{"formula": "tetragonal AuGa3Sc4", "sg": "P4/mmm, tetragonal", "xc": "SOGGA", "remark": "doubtful: it includes the strain energy of another functional's geometry", "ΔE_f [eV per atom]": -0.68}